Simulation summary

When Ta3As5 (Pmmm) (at a pressure of 4 GPa) is calculated with DFT (r2SCAN), the cell volume per atom is 16.6 Å³/atom.
When galena (PbS) (Fm-3m) (started as R3m) is calculated with MACE-MPA-0 (machine-learned potential), the Voigt–Reuss–Hill shear modulus is 25.23 GPa, the VRH-averaged elastic modulus E is 64.80 GPa, the second-order elastic constant C11 is 112.9 GPa, the second-order elastic constant C12 is 18.52 GPa, the second-order elastic constant C44 is 16.14 GPa and the relative energy (rocksalt phase = 0) is 0.00 meV atom⁻¹. When PbS (Fm-3m) is measured, the shear modulus is 32.6 GPa (galena), the Young's modulus is 68.95 GPa (polycrystal, resonant ultrasound spectroscopy), the C11 is 127 GPa (galena, single crystal, 298 K), the C12 is 29.8 GPa (cubic) and the C44 is 24.8 GPa (300 K).
We ran DFT (PBE) on AlNb (P4/mmm) (in the unit cell of AlMn) and found that its average nearest-neighbor distance ⟨d_NN⟩ is 2.615 angstrom and its ⟨d⟩ from the Nb site to its 12 NNs is 2.660 angstrom.
We ran optB88-vdW on TaNb4C5 (C2/m) and found that its computed electronic band gap is 0.00 eV.